Calculated properties

monoclinic HfO2 (space group P21/c), Nb on Hf's site next to Y on Hf's site, charge +1, spin 1/2, about C1 symmetry
functional: r2SCAN on HSE06 geometries
net spin on all the Hf atoms: -0.05 electrons
net spin on all the Nb atoms: 0.00 electrons
net spin on all the O atoms: 1.05 electrons
net spin on all the Y atoms: -0.01 electrons

BPSG (Si$_{28}$B$_6$P$_4$O$_{75}$ model, Si:B:P = 14:3:2), reaction P=O + HCl → P(Cl)-OH of one molecule with one P=O bond, reacting P=O bond 1.45 Å, picked for a low TS and a low product, attacked P CN(O) = 4, double-bond O CN(P) = 1
functional: r2SCAN+rVV10
remark: this method missed its lab check on reaction energies; the glass is a bond-switching model
free energy of reaction (each gas at 1 bar, 25 °C): 0.84 eV
free energy of reaction (each gas at 1 bar, 400 °C): 1.42 eV
free energy of reaction (each gas at 1 bar, 900 °C): 2.16 eV

AlN (aluminum nitride), Os substitutional on Al, net magnetization 2 μB (q = -1), 3 μB (q = -2)
functional: DD-r2SCAN
remark: a lower electronic state was found; such values missed their lab check
vertical emission energy if radiative (electron capture at charge -1): 0.33 eV
vertical photoionization energy (electron release from charge -2): 2.71 eV
vertical emission energy if radiative (hole capture at charge -2): 3.94 eV
vertical photoionization energy (hole release from charge -1): 6.31 eV

Br at the Σ3 (111)[1-10] symmetric tilt grain boundary in fcc Cu, one solute atom per 0.66 nm²
functional: PBEsol
remark: only its sign in r2SCAN was checked against measurements
Rice-Wang change in the work of separation per solute atom (negative if embrittling) (solute left where the cleavage finds it): -3.07 eV

N$_2$O adsorbed on the clean La$_2$O$_3$(0001) surface of the hexagonal phase, undissociated, 0.83 molecules/nm²
functional: r2SCAN+rVV10
shortest bond from adsorbate O to surface La: 2.98 Å
largest change in N-O bond length on adsorption: 0.003 Å
largest change in N-N bond length on adsorption: -0.002 Å

an extra Ca atom in hydrogenated amorphous silicon, with 10% H, mean over cells' lowest sites
functional: PBEsol on r2SCAN geometries
remark: not checked against measurements; a learned potential made the glass
transition level above valence band (+2/0): 0.34 eV

cubic BAs (space group F-43m), Re on B's site
functional: r2SCAN
Bader charge of the Re atom (defect charge 0): 0.17 e

lateral P transport along the coincidence interface of the (111) face of Ir with the Si-terminated (111) face of 3C-SiC, 4:3 lattice match, 30° rotation, strains of 1.9% and 1.9% in SiC
functional: RPBE
remark: the same calculation in r2SCAN missed its lab check; an idealized interface
energy of the substitutional P above the most stable state of P there: 0.00 eV
energy of the pair of substitutional P and a vacancy on Ir sites above the most stable state of P there: 0.85 eV
energy of the P interstitial or interstitialcy above the most stable state of P there: 1.53 eV

HfSiO$_4$ (hafnium silicate) (space group I4$_1$/amd), complex of the H interstitial and a B substitutional on Si, charge +1, spin 1/2, about C1 symmetry, nucleus: O with 1 Si at 1.63 Å and 2 Hf at 2.09 to 2.33 Å, 2.87 Å from the atom with the most spin
functional: DD-PBE0 on HSE06 geometries
remark: the sign means little, as η is near 1
quadrupole coupling eQVzz/h of ¹⁷O: -2.77 MHz

HfO$_2$:Y (Pca2₁, 12.5% cation-site substitution, 3.12% of O sites vacant for charge balance), (001)-oriented film, ε = +2% (biaxial), one Hf$_{28}$Y$_4$O$_{62}$ special quasirandom structure, monodomain, x1 along the long cell axis, x3 along P referenced to fluorite
functional: r2SCAN+rVV10
clamped-ion piezoelectric constant e33: 0.46 C/m²
internal-strain part of the piezoelectric constant e33: -2.29 C/m²
clamped-ion elastic constant C33: 409 GPa

bare TiN (100) substrate, C atom (bonded to 3 H and C; one of 2 alike) of intact adsorbed acetylacetone (enol), 0.86 nm⁻² coverage
functional: PBEsol ΔSCF on r2SCAN+rVV10 geometries
remark: not checked against measurements; the hole is probably overscreened in this small cell
core-level C 1s binding-energy shift (relative to C bonded to 3 H and C in gaseous Hacac, a mean over 2 such atoms, after adding the adsorbate-free surface's work function): -2.93 eV

PF$_2$O* on Rh(100)
functional: optB88-vdW//rev-vdW-DF2
remark: the same calculation in rev-vdW-DF2 missed its lab check
formation energy (against H2O(g), PH3(g), HF(g) and H2(g)): -3.30 eV